First-principles data

At the r²SCAN+rVV10 level, the reaction S(g) → S(surface) on initially bare Ge(100), with buckled dimers (p(2×2)), after adsorbing 9.4 S per nm² (1.28 nm² cell) (remark: this method missed its lab check on metals; a rebuilt layer, which a real surface needn't reach) shows a mean reaction energy (from zero up to this coverage) of -4.12 eV.